DFT results

BaSnHf2O6 (space group P4/mmm) was studied in PBE, where its hole mass (harmonic mean over directions) equals 0.533 m_e.

Within LDA, GeSiN2O (space group Cc, monoclinic) (ε_biax = +0.5% in the (100) plane) (remark: doubtful) is found to have a hole mass (harmonic mean over directions) of 4.629 m_e.

Within PBEsol, HfPtSi (space group F-43m, cubic) is found to have a hole mass (harmonic mean over directions) of 0.421 m_e.

Hf2TiS6 (space group C2/m) (+2% biaxial strain in the (001) plane, other dimensions held) was studied in r2SCAN+D3(BJ), where its hole mass (harmonic mean over directions) equals 0.779 m_e, its energy relative to the unstrained cell equals 8.893 meV/atom and its mean in-plane stress, positive in tension equals 3.428 GPa.